Simulation summary

| crystal | space group | system | method | remark | result |
|---|---|---|---|---|---|
| In-Ga-O in the amorphous phase (In:Ga at. ratio 2:1) | - | O atom (bonded to 3 In and 1 Ga; 3.98 Å from the defect) at interstitial H (charge -1; as a hydroxyl; nearest metals Ga at 2.4 Å, In at 2.5 Å, In at 2.7 Å, In at 2.9 Å and In at 3.0 Å) | LAK on r²SCAN geometries | such values missed their lab check; a learned potential made the glass; the structure isn't a minimum in HSE06; it may ionize in a larger cell; metals trap two of the electrons, and in HSE06 such forms are almost never as stable as charge +1 | ¹⁷O NMR quadrupolar coupling parameter C_Q -2.35 MHz |
| splitting of adsorbed O2 into 2 adsorbed oxygen atoms on the ruthenium (0001) surface carrying 5.9 CH3 species per square nanometer | - | slab cell with a surface area of 1.02 nm² | r²SCAN+rVV10//rev-vdW-DF2 | not checked against measurements; an adsorbed state may be short-lived | reaction energy for separately adsorbed reactants and products -3.50 eV |
| SiF3-NHSi(NH2)3 + H3PO4 reaction in water (Si–N bond breaking, silicon nitride cluster model) | - | 3 additional explicit H₂O, etchant at 1 mol L⁻¹, associative reaction path | LC-ωPBE-D3(BJ)/SMD//B3LYP-D4 | this method missed its lab check; ωB97M-V's Si-N barriers are far below those from measured etch rates | Gibbs energy of activation at 25 °C taken as the largest increase from the reactants or any preceding minimum 36.7 kJ/mol; lg(k/s⁻¹) per bond from Eyring theory at 25 °C and c(etchant) = 1 mol/L 6.4 |
| hafnium zirconate | Pc | N-W pair (N_O–W_Hf), polar orthorhombic phase, Hf and Zr in alternate (001) planes, charge 0, spin 1/2, on the O site with 2 Hf and 1 Zr at a mean 2.11 Å, about C1 symmetry, nucleus: Zr with 7 O at 2.04 to 2.28 Å, 3.4 Å from the atom with the most spin | r²SCAN on HSE06 geometries | hardly checked against measurements for such a metal; the isotropic part lacks core polarization; in a test radical the isotropic part was over 25% off the all-electron value | Zr-91 spin-dipolar hyperfine constant A_dip (A∥ = A_iso + 2A_dip) -0.72 MHz |
| ZrF3(ads) → ZrF2(ads) + F(ads) on clean Si-terminated ZrSi2(021), axes c < a < b | - | - | RPBE//rev-vdW-DF2 | - | energy barrier for the surface reaction from the adsorbed initial state 0.88 eV |
| monoclinic zirconium oxide | P2_1/c | Ga-vacancy pair (Ga_Zr–V_O), charge 0, spin 1/2, on the O site with 3 Zr at a mean 2.09 Å, about C1 symmetry, nucleus: Zr with 6 O at 2.04 to 2.28 Å, 3.48 Å from the atom with the most spin | DD-PBE0 on HSE06 geometries | not checked against measurements; this charge is never the stable one | ⁹¹Zr quadrupole coupling constant CQ -52.2 MHz |
| Si–O scission (cluster: Si(OSiH3)(CH3)2-OSiH3, model for: low-k OSG, etchant: aq. H2PO4⁻) | - | 3 additional explicit H₂O, etchant at 1 mol L⁻¹, associative reaction path | r²SCAN-D4/SMD//B3LYP-D4 | this method missed its lab check | Gibbs energy of activation at 25 °C taken as the largest increase from the reactants or any preceding minimum 79.8 kJ/mol; lg(k/s⁻¹) per bond from Eyring theory at 25 °C and c(etchant) = 1 mol/L -1.2 |
| tungsten monocarbide | P-6m2 | V_C–F complex, F coordination: 6 W + 8 C, incl. E_f of the C vacancy, μ_F from F2(g), μ_C from elemental C | PBEsol on rescaled r²SCAN geometries | not checked against measurements | E_sol (no ZPE) 0.86 eV; solution energy including r2SCAN zero-point energy 0.89 eV |
| SiH3SiH2SiH2 on Si-terminated NbSi2(10-12) with 5.2 I atoms per nm² preadsorbed | - | slab cell with a surface area of 1.53 nm² | rev-vdW-DF2 | this method missed its lab check on clean surfaces; the layer rearranges into a higher form than its reference, and a lower one may exist | E_f (vs. SiH4(g), H2(g)) -0.77 eV |
| added Pd atom in a-HfO2 | - | -1 charge state, Fermi level at the middle of the gap, averaged over supercells using the most stable site in each | r2SCAN | not checked against measurements; a learned potential made the glass; an electronic state is unsure; the glass settled further in some cells | incorporation energy with respect to bulk Pd 3.11 eV; solution energy relative to a free Pd atom -0.98 eV |
| rutile TiO2 | P42/mnm | Mo on Ti's site, charge +1, spin 1/2, about Cs symmetry, nucleus: O with 3 Ti at 1.95 Å, 5.44 Å from the atom with the most spin, mean of 2 alike | PBEsol on HSE06 geometries | its structure isn't quite that of the measured centre | isotropic ¹⁷O HFCC -2.33 MHz; anisotropic ¹⁷O hyperfine coupling constant b (A∥ = a + 2b) -0.09 MHz; ¹⁷O CQ 0.97 MHz; atomic spin population (Voronoi partitioning) 0.001 electrons |
| CH3C* on Ir(100) | - | slab cell with a surface area of 1.19 nm² | r²SCAN+rVV10//rev-vdW-DF2 | at best metastable in rev-vdW-DF2; a forced packing, past saturation | E_form per adsorbate (mean, 11.8 nm⁻², reference states CH4(g), H2(g)) 2.01 eV |
| H2O adsorbed on Mo(321) precovered with 3.0 (CH3)3CN per nm² | - | 1.67 nm² cell | optB88-vdW//rev-vdW-DF2 | the same calculation in rev-vdW-DF2 missed its lab check on clean surfaces; the layer rearranges into a lower form than its reference; the search may have missed a lower arrangement of the layer; the clean surface's cell may differ in width | coverage-induced change in adsorption energy from the clean surface (positive if weaker) 0.06 eV |
| CH3OH* → CH2OH* + H* on Rh(211) at a MeCp precoverage of 1.7 nm⁻² | - | slab cell with a surface area of 1.78 nm² | RPBE//rev-vdW-DF2 | the layer has a lower arrangement that the search missed; the clean surface's cell may differ in width | transition-state destabilisation relative to the clean surface, both energies referenced to the gas (positive = less stable) 0.12 eV |
| alpha-quartz SiO2 | P3221 | C on O's site next to a vacancy of O, net spin 2 μB at charge 0 and 1 μB at charge -1 | r2SCAN | the spin is unsure; a lower electronic state was found; from an extrapolated curve; such barriers missed their lab check, and real ones can be far lower | height of the crossing point above the initial-state minimum in the configuration coordinate diagram, electron capture at q = 0 0.79 eV; classical barrier to hole trapping by the defect in charge state -1, from configuration-coordinate curves 1.45 eV |
| Ge-Ge bond of the germanium cluster model GeH(GeH3)(OH)-GeH3 undergoing oxidation by peroxyacetic acid plus HF in aqueous solution | - | +3 explicit H2O, [preassociated etchant] = 1 M, stepwise oxidation | LC-ωPBE-D3(BJ)/SMD//B3LYP-D4 | this method missed its lab check | Gibbs free energy of association of the separated reactants into the reactant complex at 25 °C 14.2 kJ/mol; ΔG(separated reactants → intermediate adduct) at 25 °C 25.0 kJ/mol; Gibbs free energy of TS2 relative to separated reactants (formation of 2 Ge–O bonds, Ge–Ge and O–O cleavage, 25 °C) 133.6 kJ/mol; relative Gibbs energy of the post-reaction complex (25 °C, separated reactants as zero) -371.4 kJ/mol |
| a shorted capacitor of tetragonal (P4mm) KNbO3 (001) between TiN(001) electrodes | - | 16 cation planes thick, ending in NbO2 below and KO above, rock-salt TiN strained to fit the film, started as one domain, polarized toward the top interface, polarity named as it started | TASK on r²SCAN+rVV10 geometries | not checked against measurements; the electrode is strained by up to 6.0%; the film split into two opposed domains, so its polarization and field are only means; carriers spilled into the film in r2SCAN+rVV10, so barriers and fields reflect a pinned band edge, not the interface; rough, as the potential in the film isn't linear | electric field across the film thickness (negative when opposing the polarisation) -1.0 MV/cm |
| a-InGaZnO4 cooled at a rate of 270 × 10¹² K/s | - | O vacancy holding one H (charge 0; as H on metal; the missing O was bonded to 1 In, 1 Ga and 1 Zn; nearest metals Ga at 1.3 Å, Zn at 2.2 Å, In at 2.3 Å, In at 3.1 Å and Ga at 3.5 Å) | HSE06 on r²SCAN geometries | not checked against measurements; a learned potential made the glass; it may ionize in a larger cell; this form is never the stable one in HSE06 | In, Ga and H hyperfine-induced ESR width (SD of the full spectrum about its centre) 73.3 mT; rms width of the whole ESR spectrum from In, Ga and H hyperfine coupling with the dominant nucleus omitted 30.2 mT; effective fraction of the ~170-atom cell over which the spin is delocalised (participation ratio) 0.038 |
| amorphous InGaZnO_x (In/Ga/Zn molar ratio 1/3/6) | - | nearest metal to an H on metal at an O vacancy holding one H (charge -1; with two electrons trapped on metals) | HSE06 ΔSCF on r²SCAN geometries | not checked against measurements; a learned potential made the glass; most sites may ionize in a larger cell; most sites are probably less stable than at charge +1 | Ga 2p binding energy shift scatter (1σ, 11 sites where the selected atom is Ga) 0.27 eV |
| non-crystalline GeO2 | - | reaction Ge-O + CH3OH → Ge-OCH3 + H-O of one molecule with one Ge-O bond, mean from a sample of 3 typical bonds | r²SCAN+rVV10 | this method missed its lab check on reaction energies; a learned potential made the glass; at some sites the attacked bond doesn't fully break | overall reaction energy from the free gas molecule and guest-free glass to the product (negative if downhill) 0.24 eV |
| a Mo vacancy near the interface of amorphous HfO2 on monolayer MoS2 | - | 3.0 Å into the monolayer MoS2 from interface 1, at a site bonded to 6 S | TASK | one site in one model; a metastable level in HSE06; the carrier is trapped on other atoms nearby; not converged with the cell's size; the same calculation in HSE06 missed its lab check | E(-1/-2) − Ev, 1L-MoS2 1.44 eV |
| AlZr | Cmcm | N-vacancy pair (N_i–V_Al), in a hole beside the vacant site | PBEsol | not checked against measurements | formation energy relative to that of off-center N on Al's site -0.06 eV; formation energy above that of the most favorable N site, at the Zr-rich extreme where the formation energy of a native defect falls to zero 1.14 eV; formation energy above that of the most favorable N site, at the Al-rich extreme where the formation energy of a native defect falls to zero 2.28 eV; formation energy relative to the most stable N site, at the midpoint of the chemical potential range 1.71 eV |
| C-type yttrium(III) oxide | - | H in an interstitial position (H_i), net magnetization 1 μB (q = 0), 0 μB (q = -1), metastable geometry for q = 0 | r²SCAN + one-dimensional multiphonon theory with HSE06 coupling | one charge is never the lowest (negative U); such values missed their lab check badly, and real capture can be far faster | direct non-radiative multiphonon capture cross-section for electrons at room temperature, defect initially in charge state 0 9.1e-23 cm² |
| hydroxyl-terminated hexagonal La2O3(0001) with a surface OH density of 10.0 nm⁻² | - | C atom (in C6H18HfN3; bonded to 3 H and N; one of 6 alike) of the adsorbed product of the step O-H* + Hf(NMe2)4 → O-Hf(NMe2)3* + HNMe2, at a coverage of 0.83/nm² | r²SCAN ΔSCF on r²SCAN+rVV10 geometries | not checked against measurements; one of several forms of this termination; the surface is metastable, as it has a lower form; the product may have lower forms; a little less sure, as it converged slowly | core-level C 1s binding-energy shift relative to C bonded to 3 H and N in gaseous Hf(NMe2)4, a mean over 8 such atoms -1.98 eV; C 1s core-level shift, final-state (screening) term, referenced to the average over 8 C bound to 3 H and N in gaseous TDMAH -0.98 eV |